Computed values

* C54-TiSi2, Ti-site Ni, 1 in 12: HSE03 electronic DOS in a window of about ±0.4 eV centered on the Fermi energy 0.296 states/eV per atom
* HfTiAl4 (F-43m), Pb substituting for Al, 1 in 32: SCAN+rVV10 electronic DOS in a window of about ±0.4 eV centered on the Fermi energy 0.427 states/eV per atom
* TaB2 (P-3m1), Ta-site Lu, 1 in 18: DFT-PBEsol electronic DOS in a window of about ±0.4 eV centered on the Fermi energy 0.302 states/eV per atom
* BaCa2Mg2Sn2 (R-3m): DFT (LDA) electronic DOS in a window of about ±0.4 eV centered on the Fermi energy 0.288 states/eV per atom